Calculated properties

1. low-density a-InGaZnO4 (ρ = 5.53 g/cm³), O atom (bonded to 1 In, 1 Ga and 1 Zn at 1.85 to 2.14 Å), pristine structure from quench run 3: r2SCAN meta-GGA (remark: such values missed their lab check; a learned potential made the glass) electric quadrupole coupling constant C_Q of the O-17 nucleus 5.25 MHz, asymmetry parameter η of the electric field gradient tensor 0.18